ruthenium metal [P63/mmc], C adatom on the (0001) surface, C adsorbed at the close-packed B-type step ({111}-like microfacet) and coordinated to 1 edge, 1 terrace and 2 step-bottom Ru, one adsorbate per 8.1 Å of step, unreconstructed stepped (01-19) surface, alternating A- and B-type steps, average terrace width 10.5 Å by PBEsol (remark: not checked against measurements) → energy relative to the most stable terrace site 0.18 eV
Cu [Fm-3m], adsorbed atomic O on the (111) surface, unreconstructed, with the B step (close-packed, with a triangular microfacet), on the vicinal (332) surface with terraces 11.7 Å wide, one O per 7.6 Å of step, with O at the step, in an fcc hollow, bonded to 2 Cu of the step's edge and 1 Cu of the terrace by PBEsol (remark: not checked against measurements) → energy relative to the most stable terrace site -0.29 eV
elemental silver [Fm-3m], Cl adatom on the (111) surface, unreconstructed (557) slab with close-packed, square-faceted steps and 14.1 Å terraces, 1 Cl per 8.6 Å of step length, occupying a 3-fold fcc hollow at the step with 1 step-edge and 2 terrace Ag neighbors by r²SCAN+rVV10 on rescaled PBEsol geometries (remark: not checked against measurements) → energy relative to the most stable terrace site -0.03 eV
Pt [Fm-3m], adsorbed atomic H on the (111) surface, unreconstructed, with the A step (close-packed, with a square microfacet), on the vicinal (557) surface with terraces 13.6 Å wide, one H per 8.3 Å of step, with H at the step, bonded to 2 Pt of the step's edge by PBEsol (remark: not checked against measurements) → energy relative to the most stable terrace site -0.19 eV
molybdenum [Im-3m], F adatom on the (110) surface, unreconstructed vicinal (5 4 -1) surface, steps along [1-11], terrace width 11.5 Å, one F per 8.1 Å of step length, F at a mid-terrace site coordinated to 3 terrace Mo by r²SCAN+rVV10 on rescaled PBEsol geometries (remark: not checked against measurements) → energy relative to the most stable terrace site 0.00 eV
nickel [Fm-3m], O adatom on the (111) surface, unreconstructed (557) vicinal, 12.0 Å wide terraces bounded by close-packed A steps (square microfacets), O in mid-terrace hcp hollows with 3 bonds to terrace Ni, adsorbates 7.3 Å apart parallel to the steps by r²SCAN+rVV10 on rescaled PBEsol geometries (remark: not checked against measurements; a single point with large forces left, so relaxing it would change the energy) → energy relative to the most stable terrace site 0.13 eV
metallic rhodium [Fm-3m], O adatom on the (111) surface, O at the A-type step, bound to 2 step-edge Rh, unreconstructed vicinal (557) surface, terrace width 13.1 Å, one O per 8.0 Å of step length by PBEsol (remark: not checked against measurements) → energy relative to the most stable terrace site -0.19 eV